An isolated 4.05 nm thick (111) slab of gold (Au) in Fm-3m, no. 225 (17 ML, T = 300 K, I ∥ [1-21]) was studied in r2SCAN (remark: not checked against measurements), where its ballistic conductance per width (Fermi level shifted by -0.2 eV) equals 42.2 G₀/nm, its ballistic conductance per width (Fermi level shifted by -0.1 eV) equals 42.7 G₀/nm, its ballistic conductance per width (Fermi level shifted by +0.1 eV) equals 43.8 G₀/nm and its ballistic conductance per width (Fermi level shifted by +0.2 eV) equals 44.0 G₀/nm. A free-standing 0.61 nm thick (100) film of Al3Sc in Pm-3m (3 atomic layers, both faces Al-terminated, with 6 O atoms/nm² adsorbed in an ordered layer on the top face, 300 K, current along [011]) was studied in PBEsol on rescaled r²SCAN geometries (remark: not checked against measurements), where its ballistic conductance per width equals 3.84 G₀/nm, its ballistic conductance per cross-sectional area equals 0.487 ×10¹⁵ S/m², its ratio to the bulk's ballistic conductance per area equals 0.844, its ratio to the bulk's conductivity (at the same constant relaxation time) equals 0.700 and its ratio to the clean film's ballistic conductance (along the same crystal direction) equals 0.689. An isolated 3.99 nm thick (110) slab of cobalt aluminide (CoAl) in Pm-3m, no. 221 (20 ML, T = 300 K, I ∥ [1-10]) was studied in PBEsol (remark: not checked against measurements), where its ballistic conductance per width (Fermi level shifted by -0.2 eV) equals 19.2 G₀/nm, its ballistic conductance per width (Fermi level shifted by -0.1 eV) equals 18.2 G₀/nm, its ballistic conductance per width (Fermi level shifted by +0.1 eV) equals 23.2 G₀/nm and its ballistic conductance per width (Fermi level shifted by +0.2 eV) equals 30.1 G₀/nm. Within r2SCAN, an isolated 0.84 nm thick (001) slab of nickel monosilicide (NiSi) in Pnma, no. 62 (12 atomic planes, Si termination top and bottom, bulk-truncated d_12(Si–Ni) = 0.59 Å, 300 K, I ∥ [100]) (remark: not checked against measurements; a slightly lower magnetic state may exist) is found to have a ballistic conductance per width of 5.35 G₀/nm, a ballistic conductance per cross-sectional area of 0.496 ×10¹⁵ S/m², a ratio to the bulk's ballistic conductance per area of 0.766 and a ratio to the bulk's conductivity (at the same constant relaxation time) of 0.432. Within PBEsol on rescaled r²SCAN geometries, a free-standing 0.67 nm thick (110) film of Rh in Fm-3m (5 atomic layers, with 9.8 N atoms/nm² adsorbed in an ordered layer on the top face, 300 K, current along [1-10]) (remark: not checked against measurements; functionals differ widely on its moments) is found to have a ballistic conductance per width (Fermi level shifted by -0.2 eV) of 13.8 G₀/nm, a ballistic conductance per width (Fermi level shifted by -0.1 eV) of 12.7 G₀/nm, a ballistic conductance per width (Fermi level shifted by +0.1 eV) of 12.3 G₀/nm and a ballistic conductance per width (Fermi level shifted by +0.2 eV) of 11.9 G₀/nm. An isolated 1.78 nm thick (111) slab of iridium (Ir) in Fm-3m, no. 225 (8-atomic-layer slab, ordered H adsorption on the top side at a coverage of 7.8 × 10¹⁴ atoms/cm², conduction along [10-1] at 300 K) was studied in r2SCAN (remark: not checked against measurements), where its ballistic conductance per width equals 32.2 G₀/nm, its ballistic conductance per cross-sectional area equals 1.40 ×10¹⁵ S/m², its ratio to the bulk's ballistic conductance per area equals 0.698, its ratio to the bulk's conductivity (at the same constant relaxation time) equals 0.527 and its ratio to the clean film's ballistic conductance (along the same crystal direction) equals 0.806. A free-standing 1.07 nm thick (100) film of Cu in Fm-3m (6 atomic layers, with 7.8 F atoms/nm² adsorbed in an ordered layer on the top face, 300 K, current along [011]) was studied in RPBE on rescaled r²SCAN geometries (remark: not checked against measurements), where its ballistic conductance per width equals 7.92 G₀/nm, its ballistic conductance per cross-sectional area equals 0.557 ×10¹⁵ S/m², its ratio to the bulk's ballistic conductance per area equals 0.498, its ratio to the bulk's conductivity (at the same constant relaxation time) equals 0.389 and its ratio to the clean film's ballistic conductance (along the same crystal direction) equals 0.507. Within r2SCAN, an isolated 0.44 nm thick (110) slab of silver (Ag) in Fm-3m, no. 225 (3 ML, T = 300 K, I ∥ [1-10]) (remark: not checked against measurements) is found to have a ballistic conductance per width (Fermi level shifted by -0.2 eV) of 5.38 G₀/nm, a ballistic conductance per width (Fermi level shifted by -0.1 eV) of 5.47 G₀/nm, a ballistic conductance per width (Fermi level shifted by +0.1 eV) of 5.65 G₀/nm and a ballistic conductance per width (Fermi level shifted by +0.2 eV) of 5.71 G₀/nm. Within PBEsol on rescaled r²SCAN geometries, an isolated 3.01 nm thick (100) slab of tungsten (W) in Im-3m, no. 229 (19 ML, T = 300 K, I ∥ [001]) (remark: not checked against measurements) is found to have a ballistic conductance per width of 28.9 G₀/nm, a ballistic conductance per cross-sectional area of 0.747 ×10¹⁵ S/m², a ratio to the bulk's ballistic conductance per area of 0.755 and a ratio to the bulk's conductivity (at the same constant relaxation time) of 0.439. An isolated 0.63 nm thick (110) slab of ruthenium aluminide (RuAl) in Pm-3m, no. 221 (3-atomic-layer slab, ordered H adsorption on the top side at a coverage of 7.9 × 10¹⁴ atoms/cm², conduction along [001] at 300 K) was studied in RPBE on rescaled r²SCAN geometries (remark: not checked against measurements; functionals differ widely on its moments), where its ballistic conductance per width equals 8.73 G₀/nm, its ballistic conductance per cross-sectional area equals 1.06 ×10¹⁵ S/m², its ratio to the bulk's ballistic conductance per area equals 0.851, its ratio to the bulk's conductivity (at the same constant relaxation time) equals 0.599 and its ratio to the clean film's ballistic conductance (along the same crystal direction) equals 1.05. A free-standing 0.44 nm thick (100) film of RuSi in Pm-3m (3 atomic layers, both faces Si-terminated, 300 K, current along [011]) was studied in PBEsol + non-self-consistent spin-orbit coupling on rescaled r²SCAN geometries (remark: not checked against measurements), where its ballistic conductance per width (Fermi level shifted by -0.2 eV) equals 4.41 G₀/nm, its ballistic conductance per width (Fermi level shifted by -0.1 eV) equals 4.61 G₀/nm, its ballistic conductance per width (Fermi level shifted by +0.1 eV) equals 5.43 G₀/nm and its ballistic conductance per width (Fermi level shifted by +0.2 eV) equals 6.02 G₀/nm. Within RPBE on rescaled r²SCAN geometries, an isolated 0.44 nm thick (0001) slab of niobium disilicide (NbSi₂) in P6₂22, no. 180 (2 ML, T = 300 K, I ∥ [11-20]) (remark: not checked against measurements) is found to have a ballistic conductance per width of 3.74 G₀/nm, a ballistic conductance per cross-sectional area of 0.654 ×10¹⁵ S/m², a ratio to the bulk's ballistic conductance per area of 1.85 and a ratio to the bulk's conductivity (at the same constant relaxation time) of 2.45. An isolated 0.76 nm thick (10-10) slab of tantalum nitride (TaN) in P-6m2, no. 187 (6 atomic layers thick, inequivalent surfaces, Ta termination on top, current in the [0001] direction at 300 K) was studied in PBEsol on rescaled r²SCAN geometries (remark: not checked against measurements), where its ballistic conductance per width (Fermi level shifted by -0.2 eV) equals 3.68 G₀/nm, its ballistic conductance per width (Fermi level shifted by -0.1 eV) equals 3.81 G₀/nm, its ballistic conductance per width (Fermi level shifted by +0.1 eV) equals 4.92 G₀/nm and its ballistic conductance per width (Fermi level shifted by +0.2 eV) equals 5.16 G₀/nm. An isolated 0.67 nm thick (112) slab of tantalum arsenide (TaAs) in I4₁md, no. 109 (6 atomic layers thick, inequivalent surfaces, Ta termination on top, current in the [1-10] direction at 300 K) was studied in PBEsol on rescaled r²SCAN geometries (remark: not checked against measurements; functionals differ widely on its moments; very sensitive to the Fermi level), where its ballistic conductance per width (Fermi level shifted by -0.2 eV) equals 3.69 G₀/nm, its ballistic conductance per width (Fermi level shifted by -0.1 eV) equals 2.95 G₀/nm, its ballistic conductance per width (Fermi level shifted by +0.1 eV) equals 3.85 G₀/nm and its ballistic conductance per width (Fermi level shifted by +0.2 eV) equals 3.00 G₀/nm. An isolated 0.78 nm thick (001) slab of molybdenum disilicide (MoSi₂) in I4/mmm, no. 139 (6 atomic layers thick, terminated on each side by Si 1.29 Å above the next Mo plane before relaxation, ordered top-side F adsorption at 9.7×10¹⁴ atoms/cm², [010] transport at 300 K) was studied in r2SCAN (remark: not checked against measurements), where its ballistic conductance per width (Fermi level shifted by -0.2 eV) equals 5.01 G₀/nm, its ballistic conductance per width (Fermi level shifted by -0.1 eV) equals 4.80 G₀/nm, its ballistic conductance per width (Fermi level shifted by +0.1 eV) equals 5.90 G₀/nm and its ballistic conductance per width (Fermi level shifted by +0.2 eV) equals 6.88 G₀/nm. Within PBEsol + non-self-consistent spin-orbit coupling on rescaled r²SCAN geometries, an isolated 1.91 nm thick (110) slab of intermetallic IrAl in Pm-3m, no. 221 (9 ML, T = 300 K, I ∥ [001]) (remark: not checked against measurements) is found to have a ballistic conductance per width (Fermi level shifted by -0.2 eV) of 13.6 G₀/nm, a ballistic conductance per width (Fermi level shifted by -0.1 eV) of 12.1 G₀/nm, a ballistic conductance per width (Fermi level shifted by +0.1 eV) of 11.4 G₀/nm and a ballistic conductance per width (Fermi level shifted by +0.2 eV) of 10.6 G₀/nm.